DFT results

Within DFT-r2SCAN, Ga5Rh6Hf (Cmmm) is found to have a density of 11.21 g/cm³, a cohesive energy of 5.24 eV/atom and a states at Fermi level of 0.27 per eV per atom.